{"compound": "GaN (gallium mononitride)", "system": "As–As defect pair (As_N–As_N), charge +1, spin 1/2, about Cs symmetry, nucleus: Ga with 3 N at 1.92 Å and 1 As at 2.34 Å, 2.34 Å from the atom with the most spin, mean of 2 alike", "method": "HSE", "quadrupole coupling eQVzz/h of ⁶⁹Ga [MHz]": 28.1, "field-gradient asymmetry η": 0.07, "net spin on the atom (in its Voronoi cell) [electrons]": 0.069, "net s spin on the atom (in its PAW sphere) [electrons]": 0.007, "net p spin on the atom (in its PAW sphere) [electrons]": 0.036, "net d spin on the atom (in its PAW sphere) [electrons]": 0.010}
{"compound": "beta-gallia", "system": "Ti–Ge defect pair (Ti_Ga–Ge_Ga), charge +1, spin 1/2, on the Ga site with 4 O at a mean 1.84 Å and the Ga site with 6 O at a mean 2.00 Å, about C1 symmetry, nucleus: Ga with 4 O at 1.83 to 1.87 Å, 3.43 Å from the atom with the most spin", "method": "HSE", "quadrupole coupling eQVzz/h of ⁶⁹Ga [MHz]": 15.1, "field-gradient asymmetry η": 0.68, "net spin on the atom (in its Voronoi cell) [electrons]": 0.001, "net s spin on the atom (in its PAW sphere) [electrons]": 0.001}